Simulation summary

At the GGA-PBEsol level, CaCu2Sn2 (C2/m) shows a mean density of states in a window of roughly ±0.2 eV centred on EF of 0.365 states/eV per atom, a G_VRH of 30.61 GPa, a Hill Young's modulus EH of 80.18 GPa, a ν_VRH of 0.310, a polycrystalline P-wave velocity of 4.133 km s⁻¹ and an aggregate shear-wave velocity VS of 2.170 km s⁻¹.
According to MACE-MPA-0 (machine-learned potential), AgSb3O6 (P2/m) has a formation energy per atom of -1.1 eV atom⁻¹.
At the GGA-PBEsol level, MgZn2In2O6 (R3m) (+2% biaxial strain in the (11-20) plane) (remark: doubtful) shows a static dielectric constant κ of 14.
At the HSE level, RhIn2 (P4/mmm) shows a c13 of 76.01 GPa, a c33 of 225.1 GPa, a c44 of 40.23 GPa, a ν_VRH of 0.307, a polycrystalline P-wave velocity of 4.447 km s⁻¹ and an aggregate shear-wave velocity VS of 2.348 km s⁻¹.
In the lab, FeP4 (monoclinic, P21/c) shows a band gap of 0.32 eV (300 K, thermal gap, twice the resistivity activation energy, resistivity vs temperature). At the r²SCAN level, FeP4 (C222_1) shows a calculated lowest direct band-gap energy E_dir of 1.346 eV.
At the HSE level, InGa2As3 (C222) shows a calculated bandgap energy of 0.8 eV.
At the HSE level, Mn2B (I4/mcm) (+2% biaxial strain in the (100) plane, other dimensions held) (remark: without LO-TO splitting) shows a highest optical phonon frequency at Γ of 598 cm^-1.
According to r²SCAN+rVV10+SOC, Ru2Al3 (I4/mmm) (-2% uniaxial strain along [100]) has a volume of 13 Å^3/atom.
According to PET-OMat-S (machine-learned potential), ordered YP0.25Sb0.75 (Cmmm) has a G_VRH of 36.06 GPa, a Hill Young's modulus EH of 90.95 GPa, a ν_VRH of 0.261, a polycrystalline P-wave velocity of 4.473 km s⁻¹, an aggregate shear-wave velocity VS of 2.544 km s⁻¹ and a Debye temperature ΘD from the average sound velocity of 277.2 K.
At the BLYP level, In4GeP2S (I-42m) (remark: doubtful: it includes the strain energy of another functional's geometry) shows a formation energy per atom of -0.3 eV atom⁻¹.
According to r²SCAN, hexagonal GaP (-1.5% biaxial strain in the (11-20) plane) has a perpendicular strain ε⊥ along the (11-20) normal of 0.861 %.
At the GGA-PBEsol level, ordered Ba1.5Sr0.5GeS4 (Pm) (on the lattice of Ba3SrGe2Se8) shows a lowest zone-centre optic mode frequency (negative when imaginary) of -53.45 cm^-1, an average ε∞ of 4.774 and a direction-averaged n(0) of 2.185.
At the mBEEF level, Sc6NiRu2Ir3 (C2/m) shows a mean density of states in a window of roughly ±0.4 eV centred on EF of 0.340 states/eV per atom.
According to r²SCAN, CdIn2SiP4 (I-42m) has an electron effective mass of 0.14 m0.
According to HSE, ordered In0.5Al0.5O (Cm) has a calculated lowest direct band-gap energy E_dir of 1.188 eV.
According to r²SCAN+D4, LiLa2CuO2S2 (P-4m2) has a volume of 17 Å^3/atom.